First-principles data

Calculations on the (100) surface of orthorhombic CaNbO₃ (11.3 Å thick film) with DFT-r2SCAN yield a WF of 2.91 eV.
With OFR2, we obtain for the (10-11) surface of ZrTa₂Ir₂Ga₂ in R-3m (11.1 Å thick film) a WF of 4.57 eV.
Calculations on a slab cut parallel to the (100) plane of BaMgAu₂Zn (thickness: approx. 9 Å) with WC yield a WF of 2.79 eV.
Calculations on the (11-20) surface of TaCo2NiSi5 in P3m1 (5.7 Å film) with DFT-PBEsol yield a WF of 4.77 eV.
Calculations on a slab cut parallel to the (11-20) plane of AuSnAs (~8 Å thick, indexed on the ordered crystal's axes, outermost Au replaced by Hg) with DFT-HSE06 yield a WF of 4.13 eV.
With DFT-HSE06, we obtain for the (100) surface of Mo2As3 in P21/m (12.0 Å film) a WF of 5.25 eV.
With DFT-r2SCAN, we obtain for a slab cut parallel to the (110) plane of TiV₂Mo (around 9 angstroms thick, outermost titanium swapped out for hafnium) a WF of 4.42 eV.
Calculations on the (11-20) surface of Ir₂Rh₇ in P-31m (9.3 Å thick film) with DFT (LDA) yield a WF of 5.02 eV.
Calculations on a nanosheet of MnAsS₄ with DFT-PBEsol yield a WF of 5.52 eV.
With r2SCAN-L, we obtain for the (001) surface of ZrMoGe in Pnma (16.6 Å thick film) a WF of 4.08 eV.
Calculations on the (100) surface of HfCuGe₂ in P4/nmm (5.6 Å thick film) with DFT (LDA) yield a WF of 4.59 eV.
With DFT-HSE06, we obtain for a slab cut parallel to the (10-10) plane of Sr₂Ag₆Sn (~10 Å thick, indexed on the ordered crystal's axes, outermost Ag replaced by Li) a WF of 2.35 eV.